r²SCAN gives SrEuHf₂O₆ (Cmmm, #65) an enthalpy of formation of -3.6 eV per atom.
r²SCAN predicts that Mo₂RuPd (I4/mmm, #139) has an enthalpy of formation of 0.0 eV per atom.
r²SCAN predicts that Ti4GaAs (P4/mcc) has an enthalpy of formation of -0.6 eV per atom.
r²SCAN gives Ba₂Ru₄Ge₃As (Amm2, #38) an enthalpy of formation of -0.6 eV per atom.
r²SCAN predicts that BaTiPt (P4/nmm) has an enthalpy of formation of -0.7 eV per atom.
r2SCAN+rVV10 gives KSnCl₃ (R3c, #161) an enthalpy of formation of -1.6 eV per atom.
r²SCAN gives La₂NiIr₃Al₄ (P-4m2, #115) an enthalpy of formation of -0.9 eV per atom.
r²SCAN predicts that Rb₂CuZnF₆ (P4/mmm, #123) has an enthalpy of formation of -2.6 eV per atom.
r2SCAN+U gives RbBa2PuI8 (P2/m) an enthalpy of formation of -1.8 eV per atom.
r²SCAN gives ZrTa₈Nb₂ (C2/m, #12) an enthalpy of formation of 0.1 eV per atom.
r2SCAN+rVV10 predicts that RbAgPo (P6₃/mmc, #194) has an enthalpy of formation of -0.6 eV per atom.
r²SCAN gives Y₂IrGa (P4/mmm, #123) an enthalpy of formation of -0.7 eV per atom.
r2SCAN+U gives Co₂IrO₆ (P4₂/mnm, #136) an enthalpy of formation of -1.0 eV per atom.
r2SCAN+U+rVV10 predicts that RbCuMn₂Cl₈ (P-3, #147) has an enthalpy of formation of -1.3 eV per atom.
r2SCAN+rVV10 gives CsAs₂Se₄ (P-1, #2) an enthalpy of formation of -0.5 eV per atom.
r²SCAN gives Ca₂AgZn₃Sn₄ (P-4m2, #115) an enthalpy of formation of -0.3 eV per atom.